Calculated properties

According to HSE06 ΔSCF on r2SCAN geometries, a Ga atom (neighbours O at 1.82, 1.83 and 1.89 Å; H at 1.72 Å; nearest metal Ga at 3.03 Å; 1.72 Å from the defect) at an O vacancy holding one H (charge +1; as H on metal; the missing O was bonded to 1 Ga and 2 Zn; nearest metals Ga at 1.9 Å, Zn at 2.0 Å, Zn at 2.3 Å, In at 3.0 Å and Ga at 3.4 Å) in amorphous In-Ga-Zn-O (In:Ga:Zn = 5:1:3) (remark: not checked against measurements; a learned potential made the glass; without the cell's charged background, about 0.2 eV higher per unit of positive charge) has a Ga 2p core-level binding energy shift relative to the Ga average in the defect-free film of 0.76 eV.
At the r2SCAN ΔSCF level, a Ga atom (neighbours O at 1.82, 1.85, 1.90 and 2.31 Å; H at 1.69 Å; nearest metal Ga at 2.95 Å; 1.69 Å from the defect) at an O vacancy holding one H (charge +1; as H on metal; the missing O was bonded to 3 In and 1 Ga; nearest metals Ga at 1.8 Å, In at 2.3 Å, In at 2.4 Å, Ga at 3.2 Å and In at 3.3 Å) in amorphous oxide of In and Ga in the atomic ratio 1:1 (remark: not checked against measurements; a learned potential made the glass; without the cell's charged background, about 0.2 eV higher per unit of positive charge) shows a Ga 2p core-level binding energy shift relative to the Ga average in the defect-free film of 0.08 eV.
According to r2SCAN ΔSCF, a Ga atom (with a share of the trapped electrons; neighbours O at 1.82, 1.88 and 1.91 Å; nearest metal Zn at 2.57 Å; 1.77 Å from the defect) at an O vacancy (charge 0; the missing O was bonded to 2 Ga and 2 Zn; nearest metals Zn at 1.7 Å, Ga at 1.8 Å, Ga at 1.8 Å, Zn at 2.6 Å and Zn at 3.1 Å) in amorphous Ga-Zn oxide (Ga:Zn = 1:1) (remark: not checked against measurements; a learned potential made the glass) has a Ga 2p core-level binding energy shift relative to the Ga average in the defect-free film of -0.46 eV.
At the HSE06 ΔSCF on r2SCAN geometries level, the S(O)–Ga(Si) pair in quartz (silica) in P3_221, #154 (charge +1, atom: Ga with 3 O at 1.75 to 2.06 Å and 1 S at 2.34 Å, part of the defect) (remark: such values missed their lab check, which had only other elements) shows a Ga 2p BE shift referenced to the gallium-on-silicon defect with charge -1 of 3.26 eV.
At the r2SCAN ΔSCF level, a Ga atom (with a share of the trapped electrons; neighbours O at 1.89, 1.90 and 1.99 Å; nearest metal Ga at 2.45 Å; 3.46 Å from the defect) at interstitial H (charge -1; as a hydroxyl; nearest metals Ga at 2.4 Å, Zn at 2.7 Å, Ga at 2.9 Å, In at 3.1 Å and In at 3.2 Å) in amorphous In-Ga-Zn-O (In:Ga:Zn = 1:3:2) (remark: not checked against measurements; a learned potential made the glass; metals trap two of the electrons, and in HSE06 such forms are almost never as stable as charge +1; includes a lasting rearrangement of the glass; without the cell's charged background, about 0.2 eV higher per unit of positive charge) shows a Ga 2p core-level binding energy shift relative to the Ga average in the defect-free film of -0.17 eV.
According to HSE06 ΔSCF on r2SCAN geometries, a Ga atom (with a share of the trapped electrons; neighbours O at 1.90, 1.91 and 1.96 Å; nearest metal Ga at 2.49 Å; 1.59 Å from the defect) at an O vacancy holding one H (charge -1; as H on metal; the missing O was bonded to 3 Ga; nearest metals Ga at 1.6 Å, Ga at 1.6 Å, Ga at 2.1 Å, Ga at 3.3 Å and Ga at 3.4 Å) in amorphous Ga2O3 (remark: not checked against measurements; a learned potential made the glass; metals trap two of the electrons, and in HSE06 such forms are almost never as stable as charge +1; without the cell's charged background, about 0.2 eV higher per unit of positive charge) has a Ga 2p core-level binding energy shift relative to the Ga average in the defect-free film of -0.33 eV.
At the r2SCAN ΔSCF level, a Ga atom (neighbours O at 1.84, 1.86, 1.86 and 1.88 Å; nearest metal In at 3.01 Å) in InGaZnO4 quenched into the amorphous state at 270 K ps⁻¹ (melt-quench model no. 1, without defects) (remark: not checked against measurements; a learned potential made the glass) shows a Ga 2p core-level binding energy shift relative to the Ga average in the defect-free film of -0.05 eV.
According to LAK ΔSCF on r2SCAN geometries, a Ga atom (neighbours O at 1.83, 1.84, 1.86 and 1.87 Å; nearest metal Zn at 2.84 Å) in amorphous In-Ga-Zn-O (In:Ga:Zn = 2:1:3) (melt-quench model no. 2, without defects) (remark: not checked against measurements; a learned potential made the glass) has a Ga 2p core-level binding energy shift relative to the Ga average in the defect-free film of 0.17 eV.
According to LAK ΔSCF on r2SCAN geometries, a Ga atom (neighbours O at 1.87, 1.90, 1.92 and 2.02 Å; H at 1.67 Å; nearest metal Zn at 2.92 Å; 1.68 Å from the defect) at an O vacancy holding one H (charge +1; as H on metal; the missing O was bonded to 3 In and 1 Ga; nearest metals Ga at 1.7 Å, In at 2.3 Å, In at 2.6 Å, In at 2.7 Å and In at 3.3 Å) in amorphous In-Ga-Zn oxide (In:Ga:Zn = 3:1:1) (remark: not checked against measurements; a learned potential made the glass; without the cell's charged background, about 0.2 eV higher per unit of positive charge) has a Ga 2p core-level binding energy shift relative to the Ga average in the defect-free film of -0.06 eV.
According to PBEsol ΔSCF on HSE06 geometries, a Ga atom (bonded to 1 H at 1.53 Å and 3 N at 1.95 to 1.98 Å; 0.9 Å into the GaN from the interface at the Ga face (0001) of GaN) in a stack of Al2SiO5 on GaN(0001) (remark: atoms' shifts narrowly missed their lab check; one small model of the interface) has a gallium 2p binding energy minus its average over the interior of the GaN of -0.22 eV, an initial-state Ga 2p binding-energy shift with respect to the average line position in the GaN interior of -0.22 eV and a total minus initial-state Ga 2p core-level shift (both relative to the mean line inside the GaN) of 0.00 eV.
According to r2SCAN ΔSCF, a Ga atom (neighbours O at 1.83, 1.83 and 1.85 Å; H at 1.69 Å; nearest metal Zn at 2.91 Å; 1.69 Å from the defect) at an O vacancy holding two H (charge +2; as one H on metal and a hydroxyl; the missing O was bonded to 1 Ga and 2 Zn; nearest metals Ga at 1.8 Å, Zn at 1.9 Å, Zn at 2.9 Å, Ga at 3.3 Å and Zn at 3.4 Å) in amorphous In-Ga-Zn-O (In:Ga:Zn = 1:1:4) (remark: not checked against measurements; a learned potential made the glass; without the cell's charged background, about 0.2 eV higher per unit of positive charge) has a Ga 2p core-level binding energy shift relative to the Ga average in the defect-free film of 0.52 eV.
At the LAK ΔSCF on r2SCAN geometries level, a Ga atom (with a share of the trapped electrons; neighbours O at 1.85, 1.90 and 1.91 Å; nearest metal Ga at 2.37 Å; 4.1 Å from the defect) at an O vacancy holding one H (charge -1; as H on metal; the missing O was bonded to 1 Ga and 3 Zn; nearest metals Ga at 1.8 Å, Zn at 1.9 Å, Zn at 2.2 Å, Zn at 2.6 Å and Zn at 3.3 Å) in amorphous In-Ga-Zn-O (In:Ga:Zn = 1:3:6) (remark: not checked against measurements; a learned potential made the glass; metals trap two of the electrons, and in HSE06 such forms are almost never as stable as charge +1; without the cell's charged background, about 0.2 eV higher per unit of positive charge) shows a Ga 2p core-level binding energy shift relative to the Ga average in the defect-free film of -0.31 eV.